First-principles data

1. cubic InP (F$\bar{4}$3m, No. 216), Si-C pair (Si$_\text{In}$–C$_\text{P}$), charge 0, C3v symmetry, local vibrational mode: the 4th highest of 6 found about its light atoms: DFT-r2SCAN (remark: further local modes may be missing; may lie within the host's longitudinal optical band) proportion of the vibrational mode's kinetic energy localised on the silicon of the defect 0.35, kinetic energy fraction of the mode localised on the largest contributor of the 3 P neighbours at 2.37 Å from the defect Si 0.18, kinetic energy fraction of the mode localized on the 2nd largest contributor of the 3 P neighbors at 2.37 Å from the defect Si 0.12, proportion of the vibrational mode's kinetic energy localised on the carbon of the defect 0.08, mode KE fraction on one P at 2.37 Å from defect Si (3rd highest of 3 values) 0.08, angle of the mode eigenvector to a ⟨111⟩ axis at the defect's silicon atom 17 deg